First-principles data

bare (110)-oriented tantalum surface, surface Ta atom (bonded to 10 Ta, and to O of the adsorbate; 0.1 Å above the adsorbate-free surface's top heavy atom; one of 2 alike) beside intact adsorbed MeOH, adsorbed at an areal density of 0.81/nm² by r2SCAN+rVV10 (remark: at best metastable, as a reacted form is lower) -> min. Ta-Ta bond distance 2.80 Å, maximum Ta–Ta bond length 3.39 Å, Ta–O bond length to the adsorbate 2.38 Å